First-principles data

With rev-vdW-DF2//r2SCAN+rVV10, we obtain for the reaction Ge2H5* → GeH* + GeH4(g) (elimination from an adsorbed fragment; the group's GeH3 leaves with one of its own H atoms) at two bonded surface atoms (Si-Ge2H5 and Si-H) on otherwise H-saturated Si(110) (surface cell area 1.25 nm²) (remark: not checked against measurements) an E_a of 1.43 eV, a barrier for the back reaction of the adsorbed products of 0.28 eV and an E_a,overall incl. desorption (largest energy increase from any state to a later one) of 1.43 eV. Calculations on K in place of Pb at the 180° domain wall on (100) in tetragonal PbTiO3 (with a and b clamped to SrTiO3, charge -1, defect at (0, 0, 0) of the non-polar parent's cell, one defect per 65 Å² of wall) with HSE06 on r2SCAN+rVV10 geometries (remark: not checked against measurements; uncorrected for its images' field, which can attract the wall) yield a defect binding energy at the domain wall, where positive values favour binding of 0.193 eV and an absolute energy difference between the two domains of 0.001 eV. With r2SCAN ΔSCF on r2SCAN+rVV10 geometries, we obtain for an N atom (in C2H6N; bonded to 2 C, and to 2 Ga of the surface) of the adsorbed product of the step SiMe3(NMe2) → SiMe3* + NMe2* on bare (010)-oriented β-Ga2O3 surface (surface coverage 0.73 nm⁻²) (remark: its lab check passed, but had no case like this; the surface is metastable, as it has a lower form; the product may have lower forms) a N 1s core-level binding energy (CLBE, from the surface's pre-adsorption vacuum level, aligned to one measured peak) of 404.90 eV. Calculations on a Zn atom (bonded to 5 O; 3.25 Å from the defect) at an O vacancy holding one H (charge -1; as H on metal; the missing O was bonded to 2 Ga and 2 Zn; nearest metals Zn at 1.9 Å, Ga at 2.1 Å, Ga at 2.1 Å, Zn at 2.2 Å and Zn at 3.2 Å) in amorphous Ga-Zn oxide (Ga:Zn = 1:1) with r2SCAN meta-GGA (remark: such values missed their lab check; a learned potential made the glass; metals trap two of the electrons, and in HSE06 such forms are almost never as stable as charge +1) yield a ⁶⁷Zn quadrupole coupling constant (C_Q) of -15.6 MHz and a η (EFG) of 0.59. Calculations on an O atom (bonded to 1 In and 2 Zn; 3.54 Å from the defect) at interstitial H (charge -1; as a hydroxyl; nearest metals Zn at 2.5 Å, Ga at 2.6 Å, Zn at 2.6 Å, Ga at 2.8 Å and In at 2.8 Å) in amorphous InGaZnO4 cooled from the melt at 270 K/ps with LAK on r2SCAN geometries (remark: such values missed their lab check; a learned potential made the glass; it may ionize in a larger cell; metals trap two of the electrons, and in HSE06 such forms are almost never as stable as charge +1) yield a ¹⁷O quadrupole coupling constant (C_Q) of 4.60 MHz. Calculations on anatase TiO2 with 1 Ca for Ti and 1 O vacancy in 16 formula units (lowest arrangement found, stress-free) with DFT-LDA (remark: the same calculation in r2SCAN+rVV10 missed its lab check; the rutile cell can't hold a distortion that may lower it; these methods wrongly put other TiO2 phases below rutile) yield a total energy with respect to the rutile phase of -57.1 meV per formula unit. Calculations on a pair of neutral Sr and Hg atoms in vacuum (lowest electronic state identified) with scalar-relativistic r2SCAN yield a highest occupied orbital eigenvalue ε_H at 2.4 Å of -2.79 eV, a highest occupied orbital eigenvalue ε_H at 2.6 Å of -3.15 eV, a highest occupied orbital eigenvalue ε_H at 2.8 Å of -3.22 eV, a highest occupied orbital eigenvalue ε_H at 3 Å of -3.29 eV, a highest occupied orbital eigenvalue ε_H at 3.25 Å of -3.37 eV and a highest occupied orbital eigenvalue ε_H at 3.5 Å of -3.43 eV. With r2SCAN+SOC + Boltzmann transport with a constant mean free path, we obtain for B2 Ir6 Sn5 (P-62m) (at the r2SCAN equilibrium geometry) (remark: not checked against measurements) a Δρ_⊥/ρ_0 (orbital, averaged over three axes, Bλ = 100 T·nm) of 4.3 %, a Δρ_⊥/ρ_0 (orbital, averaged over three axes, Bλ = 1000 T·nm) of 100 %, an orbital contribution to the longitudinal magnetoresistance at Bλ = 100 T nm, averaged over x, y and z of 2.3 % and an orbital contribution to the longitudinal magnetoresistance at Bλ = 1000 T nm, averaged over x, y and z of 33 %. Calculations on the aqueous cleavage of the Sn-O bond of Sn(OH)3-OSi(OH)3 (a cluster model of a silicate of Sn) by water (hydrolyzed in pure water, 3 more waters included explicitly) with LC-ωPBE-D3(BJ)/SMD//B3LYP-D4 (remark: this method missed its lab check; no saddle was found, so a constrained structure stands in for it; includes the metal's uptake of water; the metal may hold too few waters; forms with a further bridge, which can be much lower, were left out) yield a Gibbs energy of the activated complex for tin–oxygen bond rupture minus that of the isolated reactants at 25 °C of 5.6 kJ/mol. With HSE06 on r2SCAN geometries, we obtain for the twin lamella three spacings thick on (111) in Ge (Fd-3m) (both faces together) (remark: not checked against measurements) a planar fault energy of 63.5 mJ/m². Calculations on GaN (wurtzite), Gd content 33.3% of cation sites (cell and ions relaxed to zero stress, single Ga32Gd16N48 SQS cell) with DFT-LDA (remark: not checked against measurements) yield an a of 3.373 angstrom and a lattice parameter c of 5.298 angstrom. Calculations on interstitial Ni in anatase TiO2 (I41/amd) with r2SCAN with HSE06 band edges (remark: a further charge may be stable; a lower state may be missing) yield a maximum stable charge state, q_max of 4 e and a lower end of the stable charge-state range of 0.00 e. Calculations on polar orthorhombic (Pca21) HfO2 with Zr on 25% of the cation sites, with the dopants filling adjacent cation planes in turn, normal to the polar phase's b axis (stress-free, Hf24Zr8O64 cell, uniform polarization reversal with the polar and spacer layers swapping roles) with DFT-LDA (remark: not checked against measurements; another path to the same state is lower) yield a polarisation switching barrier of 139.5 meV per formula unit. With ωB97M-V/C-PCM//B3LYP-D4, we obtain for the aqueous cleavage of the Si-N bond of Si(NHSiH3)(NH2)2-NH2 (a cluster model of silicon nitride) by H3PO4 (3 further explicit waters, etchant at 1 mol/L, associative path) (remark: this method missed its lab check; in ωB97M-V/SMD it lies below a neighboring minimum, so is no barrier from that side) a Gibbs free energy of TS2 (2 H transfers) relative to the separated reactants at 25 °C of -2.7 kJ/mol. With one-shot HSE06 on r2SCAN+rVV10 orbitals and geometries, we obtain for a freestanding (011)-oriented HfO2 thin film 8 cation layers thick, cut from the ferroelectric orthorhombic Pca2_1 phase (polar axis c, with 1 × (O²⁻ added on the positive face and O²⁻ taken off on the negative face) per 37 Å² cell) (remark: this method missed its lab check; it may have no barrier to the lower form; only metastable; the k-mesh can miss a band edge) a bulk-referenced IP on the positive side of the polarization of 8.12 eV and an IP (bulk VBM, P⁻ surface) of 6.44 eV. With rev-vdW-DF2, we obtain for MoOCl4 on the 0.5 ML threefold-O (2×1) precovered Mo(110) surface (coverage 0.89 per nm², reacted: split into MoOCl3 (on Mo and O) and Cl (on Mo), 1 Mo-Cl bond opened) (remark: not checked against measurements; other products may be lower) an adsorption energy of the reacted state relative to the gas-phase molecule (negative if exothermic) of -3.26 eV.